molybdenum disilicide (MoSi2) [I4/mmm, no. 139], point defect Ge(Si) by PBEsol + defect scattering theory (remark: not checked against measurements; only the initial slope, as a whole at.% may add far less) -> average residual resistivity per at.% over crystal directions, dilute limit 0.163 μΩ cm per at.%
wurtzite AlN [P63mc], Ge on N's site, net spin 0 μB at charge +5 and 1 μB at charge +4 by hybrid DFT (HSE06) (remark: one charge is never the lowest (negative U); an unsure charge correction; such energies were too low in their lab check) -> vertical luminescence energy for conduction-band electron capture, initial defect charge +5 2.68 eV, vertical photoionisation energy for hole release from charge state +5 2.91 eV
gas-phase dissociative ionization e⁻ + MoCpMe(CO) → MoCp(CO) + CH3⁺ + 2 e⁻ by PBE0-D3(BJ)//ωB97X-D3(BJ) (remark: not checked against measurements; a ground state's spin is unsure) -> Eth (thermochemical, 0 K) 12.38 eV
Rh(111) (clean surface), Si atom (in BrSi; bonded to Br, and to 3 Rh of the surface) of reacted SiBr4 (split into BrSi (on Rh) and 3 × Br (on Rh)), surface coverage 1.01 nm⁻² by r2SCAN ΔSCF on r2SCAN+rVV10 geometries (remark: its lab check passed, but had no case like this; other products may be lower) -> Fermi-referenced Si 2p3/2 XPS binding energy calibrated to a single measured peak 99.66 eV
GaSb [F-43m], In on Ga's site at the intrinsic stacking fault on (111), charge 0 by DFT (r2SCAN) (remark: not checked against measurements) -> E_seg at the site nearest the fault plane, negative for binding -0.033 eV, change in fault energy per 1% of sites, estimated for a dilute random solid solution -0.2 mJ/m²
the aqueous reaction Si(OH)3(NH2) + H2SO4 → NH3 + Si(OH)3(OS(O)2(OH)), undissociated molecules at 1 mol/L in pure water, no explicit solvent by PBE0-D3(BJ)/SMD//B3LYP-D4 (remark: checked against only a few measurements) -> Gibbs free energy change for the reaction at 25 °C -27.9 kJ/mol
a-Si2N2O, one H2O molecule, at one supercell's bottleneck, ringed by 7 Si, 5 N and 2 O atoms and centred 1.79 Å from the nearest atom of the empty host, with a closest H–O contact of 1.42 Å by r2SCAN on r2SCAN+rVV10 geometries (remark: not checked against measurements; a learned potential made the glass; for the intact gas, which may also react with the glass) -> activation energy for permeation, from the gas phase to the top of the easiest path through the glass 2.95 eV, Ea for diffusion (highest transition state on the easiest route through the glass vs. the most stable site) 3.38 eV
the gas-phase reaction Al(iPr-amd)(CH3)2 → Al(CH3)3 + CH3CH(CH3)NCNCH(CH3)CH3, iPr-amd: N,N'-diisopropylacetamidinate by PBE0-D3(BJ) (remark: a bond opens before this saddle, over an unknown barrier) -> imaginary-mode wavenumber at the first-order saddle point, sign dropped 406 1/cm, carbon–carbon distance in the transition structure (bond being broken) 2.152 angstrom, dTS(Al-N), breaking bond 1.894 angstrom, length of the forming Al-C bond in the transition state 2.104 angstrom
InGaZnO4 [P2/m], W on In's site next to interstitial O, Ga and Zn ordered in rows, charge +3, C1 symmetry by DFT (r2SCAN) (remark: further local modes may be missing) -> O–O bond length at the defect 1.431 angstrom, net spin magnetic moment 0 μ_B
zirconium-alloyed rutile TiO2 containing 1 Zr in place of Ti per 8 formula units, C2 film in (001) orientation, strained +2% along both in-plane directions by r2SCAN+rVV10 (remark: not checked against measurements) -> strain energy relative to the unstrained cell 26.5 meV per formula unit, average biaxial stress (+ tensile, − compressive) 6.1 GPa
OsAl [Pm-3m, no. 221], point defect V(Al) by DFT-PBEsol (remark: the same calculation in r2SCAN missed its lab check on diffusion in compounds; its lowest form is Os vacancy plus Os on Al's site) -> activation barrier for hopping 3.12 eV, Q (formation plus migration), stoichiometric crystal at 300 °C 5.28 eV, saddle-point energy relative to the unreconstructed defect 1.82 eV
aqueous-phase reaction between NH2OH and SiH(OSiH3)3 forming Si(ONH2)(OSiH3)3 and H2, undissociated species, c = 1 mol/L, pure H2O as implicit solvent only by PBE0-D3(BJ)/SMD//B3LYP-D4 (remark: checked against only a few measurements) -> Gibbs free energy change for the reaction at 25 °C -63.8 kJ/mol